Simulation summary

At the MACE-MPA-0 (machine-learned potential) level, Mg₂Hg₂SSe₃ (P3m1) shows a formation energy of -0.7 eV per atom.

At the r2SCAN level, BaAuSn (P6₃/mmc) (biaxial ε∥ = +1.5%, (11-20) plane) shows a lattice constant a of 4.749 Å, a lattice constant c of 10.15 Å, a density of 7.713 g/cm³, a mean distance to the nearest neighbour of 3.039 Å, a shortest distance from Ba to its first shell of neighbours of 3.688 Å and a longest distance from Ba to its first shell of neighbours of 3.784 Å.

At the r2SCAN level, CoAlSi (F-43m) shows a formation energy of -0.3 eV per atom.

At the PBEsol level, Ba₃ZrSnPbO₉ (P3m1) shows a volume of 15 Å³ per atom.